Computed values

formula	symmetry	system	theory	remark	result
GeS₂	Ibam, #72	-	rVV10	-	hole effective mass (harmonic mean over directions) 1.654 mₑ
GeBi₂Te₄	-	2D form, -1% uniaxial strain along a shortest lattice vector	PBE0@PBE	-	calculated minimum direct band gap 1.512 eV
Sn₂GeSeTe₂	P3̄m1, #164	+0.8% biaxial strain in the (0001) plane	PET-OMAD-S (machine-learned potential)	-	average volume per atom 27.8 Å^3/atom
strontium scandium tin oxide SrSc₂SnO₆	R32, #155	-	rigid-ion Morse (force field)	-	average volume per atom 12.8 Å^3/atom
LaYSc2O6	P-3m1	-1.5% biaxial strain in the (0001) plane, other dimensions held	r2SCAN	-	calculated minimum direct band gap 3.740 eV
magnesium zinc oxide MgZn₂O₃	Cm, #8	+2.4% biaxial strain in the (100) plane, other dimensions held	PBEsol	-	strain energy 11.89 meV per atom; mean in-plane stress (negative in compression) 6.689 GPa
intermetallic MnFe₂Pd₄Ni₅	Pmm2, #25	-	LDA	doubtful: it includes the strain energy of another functional's geometry	ΔH_f 0.00 eV/atom
Ga4N3As	P3m1	-	SCAN	-	average volume per atom 14.0 Å^3/atom
barium platinum oxide Ba₄PtO₆	R3̄c, #167	-	HSE06@PBE	-	calculated band-gap energy 3.39 eV
ordered AlP₀.₂₅As₀.₇₅	Pmm2, #25	-	PBE	doubtful	hole effective mass (harmonic mean over directions) 0.259 mₑ
gallium aluminum tungsten oxide GaAlWO₆	P4̄2₁m, #113	-	PBE	-	lowest zone-center optical phonon frequency (negative if imaginary) 63.04 cm^-1
ordered Ge₀.₂₅Si₀.₇₅O₂	Pmmm, #47	-1.5% uniaxial strain along [001], other dimensions held	PBEsol	-	hole effective mass (harmonic mean over directions) 1.221 mₑ; strain energy 3.752 meV per atom; uniaxial stress (tension positive) -9.239 GPa